First-principles data

Formula	Symmetry	System	Method	Result
monoclinic RuMoTa₄C₂N₄	Cm, monoclinic	biaxially strained by +1.5% in the (001) plane	AM05	DOS within ~0.4 eV of EF 0.443 states/eV per atom; total energy per atom referenced to zero strain 6.995 meV per atom; mean in-plane stress (negative in compression) 6.356 GPa
orthorhombic Zn₃FeO₄	Amm2, orthorhombic	ferromagnetic alignment	DFT (PBEsol)	DOS within ~0.4 eV of EF 0.363 states/eV per atom; spin polarization around the Fermi energy -90.89 %; largest single-site spin moment (m_max) 3.557 μ_B
monoclinic CuCo₃Se₄S₄	C2/m, monoclinic	-	DFT (PBEsol)	DOS within ~0.4 eV of EF 0.543 states/eV per atom
tetragonal Mn₂BaAs₂O	P4/mmm, tetragonal	uud state	DFT (PBEsol)	DOS within ~0.4 eV of EF 0.599 states/eV per atom; spin polarization around the Fermi energy -9.86 %; largest single-site spin moment (m_max) 3.072 μ_B; relative total energy (ferromagnetic start = 0) 9.973 meV per Mn atom
monoclinic ordered Hf₀.₁₂₅Zr₀.₈₇₅Si	Cm, monoclinic	-	vdW-DF2	DOS within ~0.4 eV of EF 0.310 states/eV per atom
NiCu3Al8	C222	at 12 GPa	DFT (PBEsol)	DOS within ~0.4 eV of EF 0.358 states/eV per atom
FeSnPb	Ima2	spins alternating (001) planes	HSE06 hybrid DFT	DOS within ~0.4 eV of EF 0.346 states/eV per atom; largest single-site spin moment (m_max) 3.090 μ_B; E − EFM (reference started ferromagnetic) 5.35 meV per Fe atom
CoAuCuBi3	P-3m1	-2.4% biaxial strain in the (11-20) plane	BLYP	DOS within ~0.4 eV of EF 0.696 states/eV per atom